Computed values

gas-phase dissociative ionization e⁻ + PhOMe → Ph + OCH3⁺ (rearranged) + 2 e⁻, parent molecule: anisole; CCSD(T)//ωB97X-D3(BJ); thermochemical threshold at 0 K 11.47 eV
dissociative attachment process e + RuOBr3 → Br + RuOBr2⁻ in the gas phase; B2GP-PLYP-D3(BJ)//ωB97X-D3(BJ) (remark: not checked against measurements); thermochemical threshold at 0 K -0.77 eV